Computed values

formula, space group, case, theory, surface energy [J/m2]
Ba2ZrTaO6, Fm-3m, (111) surface, r²SCAN, 1.50
Ta4SiC3(10-12) surface, "P6_3/mmc, hexagonal", -, r²SCAN, 2.29